Simulation summary

## Heusler ScCu2Ga (Fm-3m)
r²SCAN results
bulk elastic modulus: 119 GPa

## In3ScLa2 (P4/mmm)
r²SCAN results
bulk elastic modulus: 56 GPa

## RhY6Te5 (C2/m)
r2SCAN+rVV10 results
bulk elastic modulus: 54 GPa

## Ga2Ni6Ho3 (Im-3m)
r²SCAN results
bulk elastic modulus: 114 GPa